Computed values

SiCl2SiCl3 adsorbed on Si-terminated C54-TiSi2(111) precovered with 8.8 Si per nm², 1.36 nm² cell / rev-vdW-DF2 / sum of net atomic Bader charges over the adsorbate: -0.13 e / adsorbate-induced work function change: 0.06 eV / top harmonic vibrational frequency of the adsorbed species: 577 cm⁻¹
the gas-phase reaction ScCl2(NEt2) → ScCl2 + NEt2 / ωB97M(2)//PBE0-D3(BJ) (remark: not checked against measurements) / bond dissociation enthalpy at 298 K: 380.3 kJ/mol
water attack facilitated by H2SO4(aq) on the SiN_x model cluster SiF3-NHSiH3 with rupture of the Si–N bond, with 3 extra water molecules treated explicitly, 1 mol L⁻¹ preassembled etchant, via an associative pathway / LC-ωPBE-D3(BJ)/SMD//B3LYP-D4 (remark: this method missed its lab check) / G_rel of the 3rd intermediate (adduct, T = 25 °C, zero at isolated reactants): -33.3 kJ/mol / G(INT4, adduct) − G(separated reactants) at 25 °C: -17.3 kJ/mol / Gibbs energy of the fifth transition state relative to the separated reactants (Si-O breaks and H transfer, 25 °C): 8.0 kJ/mol / G_rel of the 5th intermediate (adduct, T = 25 °C, referenced to separated reactants): -18.0 kJ/mol / product-complex free energy at 25 °C, referenced to the free reactants: -39.3 kJ/mol
reaction of [Ce(H2O)8]³⁺ with C2H3O2⁻ in water to give [Ce(C2H3O2)(H2O)7]²⁺ and H2O, ligand, in any protonation state: acetate / PBE0-D3(BJ)/SMD//B3LYP-D4 with no outer waters (remark: the same calculation in ωB97M-V/SMD missed its lab check; the method's mean absolute error on like measurements is 8.8 log units) / base-10 logarithm of the binding constant K at 25 °C: 6.9
vacuum-separated Hf0.5Zr0.5O2 (111) slab containing 4 cation planes and constructed from the non-centrosymmetric orthorhombic structure (space group Pca2_1), polar c axis, layer-by-layer Hf/Zr ordering, coverage of 4 H2O on each face with 1 H⁺ relocated from the positive to the negative face, both per 45 Å² / one-shot HSE06 on r2SCAN+rVV10 orbitals and geometries (remark: this method missed its lab check; some molecules are loosely bound and turn easily; sensitive to the arrangement of H; the k-mesh can miss a band edge) / ionisation energy from the bulk band edge (polarisation's positive face): 6.68 eV / ionization energy (IE) from the bulk VBM at the face with negative polarization charge: 6.07 eV
Hf0.5Zr0.5O2, polar orthorhombic phase (Pca21), single-domain (111) epitaxial film at +3% in-plane biaxial strain, single Hf16Zr16O64 SQS, 1 ∥ long axis, 3 ∥ polarization defined relative to the fluorite phase / r²SCAN (remark: not checked against measurements) / C11: 178 GPa / C22: 353 GPa / C33: 359 GPa / C23: 93 GPa / C13: 25 GPa / C12: 45 GPa
clean amorphous InGaZnO4, C atom (bonded to 3 H and C; 0.9 Å above the adsorbate-free surface's top heavy atom) of intact adsorbed Si(OEt)4, at a coverage of 0.86/nm² / r2SCAN on r2SCAN+rVV10 geometries (remark: one small patch, and a learned potential made the glass; at best metastable, as a reacted form is lower) / C Bader charge (ground state): -0.02 e / Bader charge on C in the core-hole state, including the charge of the hole: -1.14 e / change in adsorbate Bader electron population from the ground state to the core-hole state (overestimates electron transfer): 0.11
H-terminated Si0.5Ge0.5(100)-(2×1) (one H per dimer atom), Hf atom (bonded to 4 Cl and H) of intact adsorbed HfCl4, at a coverage of 0.82/nm² / HSE06 ΔSCF on r2SCAN+rVV10 geometries (remark: its lab check passed, but had no case like this; one random arrangement of the alloy; its calibration, in a metal, may not carry over; less sure, as electrons probably drifted into a level that the hole pulls down; less sure for a transition metal in a compound) / BE(Hf 4f7/2) relative to E_vac of the surface prior to adsorption (single-line experimental calibration): 22.35 eV
S substituting for Si at the (103)[010] symmetric tilt grain boundary in C11b WSi2, one solute atom per 1.00 nm² / GGA-PBEsol (remark: not checked against measurements) / minimum segregation energy over all sites, relative to a substitutional site in bulk WSi2 (negative if bound): -0.81 eV
amorphous In-Ga-O with In:Ga = 3:1, O atom (bonded to 1 In and 2 Ga at 1.86 to 2.25 Å), quenched sample no. 2, free of defects / r²SCAN (remark: such values missed their lab check; a learned potential made the glass) / ¹⁷O NMR quadrupolar coupling parameter C_Q: 4.19 MHz / η_Q: 0.49
C2H4/Al3Ti(110) (Al-terminated) / rev-vdW-DF2 (remark: this method missed its lab check) / adsorption energy, with more negative values meaning stronger binding: -0.48 eV / ΔE_form (ref. CH4(g) and H2(g)): 1.88 eV
gaseous RuCpEt⁻, doublet, anion of: (cyclopentadienyl)(ethyl)ruthenium / ωB97X-D3(BJ) / Ru partial atomic charge (Hirshfeld): 0.10 e / net Hirshfeld charge on the C₅H₅ ligand: -0.68 e / Hirshfeld charge on the ethyl group: -0.42 e / net Hirshfeld spin population at the Ru site: 0.79 / Hirshfeld spin population of the cyclopentadienyl (Cp) group: 0.12 / Hirshfeld spin pop. on Et: 0.09
2H-aluminum nitride, point defect N(Al), μ_tot(q = +3) = 1 μB, μ_tot(q = +2) = 0 μB, q = +2 in a metastable atomic configuration / HISS (remark: this method missed its lab check) / (3+/2+) CTL above the VBM: 1.07 eV / (3+/2+) CTL below the CBM: 5.54 eV
aqueous Ge(OH)3-SnH3 + HF reaction (Ge–Sn cleavage, GeSn cluster model), 3 extra explicit H2O, [etchant] = 1 M, associative pathway / LC-ωPBE-D3(BJ)/SMD//B3LYP-D4 (remark: this method missed its lab check) / Gibbs energy of activation at 25 °C taken as the largest increase from the reactants or any preceding minimum: 144.6 kJ/mol / log10 of the reaction rate per bond in 1/s from the Eyring equation at 25 °C with 1 M etchant: -12.5
a single Ru adatom on two layers of pseudomorphic Pd on Ru(0001) / RPBE (remark: not checked against measurements; the added element's arrangement is assumed) / activation energy for adatom hopping along the easiest direction: 0.074 eV
CHCHCHC on the mixed aluminum/rhodium-terminated RhAl (110) surface / r2SCAN+rVV10//rev-vdW-DF2 (remark: the same calculation in rev-vdW-DF2 missed its lab check) / ΔE_form (ref. CH4(g) and H2(g)): 5.81 eV
T-phase (P42/nmc) ZrO2 (001) film with 3 layers of metal ions and vacuum on both sides, 3.6 x 3.6 x 5.2 Å reference cell for hkl, uncovered surfaces / r2SCAN+rVV10 (remark: the same calculation in HSE06 missed its lab check; the k-mesh can miss a band edge) / mean bulk-based ionization potential (IP) of the top and bottom surfaces: 7.89 eV
amorphous Ga2O3, O atom (neighbours Ga at 1.86 Å (which has 4 O), Ga at 1.89 Å (5 O), Ga at 1.98 Å (4 O); 2.69 Å from the defect) at interstitial H (charge -1; as H on metal; nearest metals Ga at 1.6 Å, Ga at 2.3 Å, Ga at 2.6 Å, Ga at 2.7 Å and Ga at 3.1 Å) / HSE06 on r2SCAN geometries (remark: such values missed their lab check; a learned potential made the glass; usually not the lowest form at this charge; includes a lasting rearrangement of the glass) / ¹⁷O NMR quadrupolar coupling parameter C_Q: 5.06 MHz / η_Q: 0.69
hydroxylated anatase TiO2(001) with 4.7 terminal OH/nm² after adsorption of 6.2 HCl/nm², 1.28 nm^2 surface supercell / r2SCAN+rVV10 / E_HOMO of the slab (vs. vacuum level): -7.69 eV / LUMO energy of the slab with respect to the vacuum level: -5.39 eV
2nd TS for Si-Sn cleavage with OH⁻(aq) as the etching species and the SiF3-SnH3 cluster standing in for SiGeSn, 3 further explicit waters, etchant at 1 mol/L, associative path; at this point: Si-Sn breaks / B3LYP-D4/C-PCM / distance between the central Si and the leaving Sn: 3.203 Å / magnitude of the unstable-mode frequency: 79 cm⁻¹
gaseous RuH2(PF3)2, name: dihydridobis(trifluorophosphine)ruthenium / ωB97M-V//ωB97X-D3(BJ) / change in cation energy upon geometry optimization from the neutral structure (cation rearranges): -0.81 eV / energy change of the anion on relaxation from the neutral geometry: -0.93 eV
monoclinic (P21/c) HfO2 with Ba on 3.12% of the cation sites and compensating vacancies on 1.56% of the O sites, clamped to the polar phase's (001) plane at 0% biaxial strain, in its own lowest orientation, one quasi-random Hf31BaO63 cell / r2SCAN+rVV10 (remark: not checked against measurements) / energy relative to the polar orthorhombic Pca2_1 film: -24.3 meV per formula unit
rhombohedral germanium monotelluride, point defect Cr(Ge), using elemental reference phases for the atomic chemical potentials / HSE (remark: a hybrid suits this metal reservoir poorly; not checked against measurements) / E_form (E_F at midgap): -0.58 eV / thermodynamically stable charge state at E_F = E_VBM + E_g/2: 0.00 e / E_form at the VBM (q = 0): -0.58 eV / E_form at the VBM (q = -1): -0.08 eV
amorphous In-Zn-O with In:Zn = 5:1, O atom (bonded to 3 In and 1 Zn; 3.63 Å from the defect) at an O vacancy holding two H (charge +2; as one H on metal and a hydroxyl; the missing O was bonded to 4 In and 1 Zn; nearest metals Zn at 2.0 Å, In at 2.3 Å, In at 2.6 Å, In at 2.7 Å and In at 2.8 Å) / HSE06 on r2SCAN geometries (remark: such values missed their lab check; a learned potential made the glass) / ¹⁷O NMR quadrupolar coupling parameter C_Q: -2.90 MHz